PBEsol predicts that PdSi (Pmmn) (at 1.5 GPa) has a density of states within about 0.2 eV of the Fermi level of 0.243 states/eV per atom, a mean Fermi velocity of 7.310 10⁵ m/s and an enthalpy relative to the Pnma structure of 28.58 meV/atom.
PBEsol predicts that tetragonal PbSrHf₂O₆ (P4/mmm, No. 123) has a calculated smallest direct gap of 3.246 eV.
r2SCAN gives monoclinic PdIrCo₄Pt₂ (P2/m, No. 10) a density of states within about 0.2 eV of the Fermi level of 0.813 states/eV per atom, a spin polarisation near the Fermi level of -62.14 % and a largest spin moment on one atom of 2.076 μB.
r2SCAN gives trigonal NaSnNiF₆ (P321, No. 150) a net magnetic moment of 0.13 μB per atom.
HSE06@PBE gives a sheet of HfSSe (+3.2% uniaxial strain along a shortest lattice vector, other dimensions held) (remark: doubtful) an electron affinity of 4.51 eV.
optB88-vdW predicts that tetragonal Ba₃RhVO₇ (I4mm, No. 107) has a density of states within about 0.4 eV of the Fermi level of 0.322 states/eV per atom and a largest spin moment on one atom of 0.000 μB.
SevenNet-l3i5+D3(BJ) (machine-learned potential) gives trigonal W₂SSe₃ (P3m1, No. 156) (-1% uniaxial strain along [1-100]) an energy relative to the unstrained cell of 0.790 meV/atom and a uniaxial stress, positive in tension of -1.292 GPa.
AM05 gives rhombohedral ZnRuP₂ (R3m, No. 160) (+2.4% biaxial strain in the (0001) plane) a density of states within about 0.2 eV of the Fermi level of 0.821 states/eV per atom and a mean Fermi velocity of 3.304 10⁵ m/s.
MACE-MPA-0 (machine-learned potential) predicts that IrCo2NiAl4 (Pmmm) (-2.25% biaxial strain in the (001) plane) has an energy relative to the unstrained cell of 9.912 meV/atom and a mean in-plane stress, positive in tension of -5.563 GPa.
PET-MAD-S 1.6 (machine-learned potential) gives 4H-Ge (P63/mmc) (+1.5% biaxial strain in the (10-10) plane) a lowest optical phonon at the zone centre (negative if imaginary) of 48.19 cm⁻¹.
PBEsol predicts that cubic V₃Al₂N (P4₁32, No. 213) (+3% biaxial strain in the (001) plane) has a calculated band gap of 0.00 eV.
HSEsol predicts that 2H-CuInO₂ has a calculated smallest direct gap of 2.572 eV.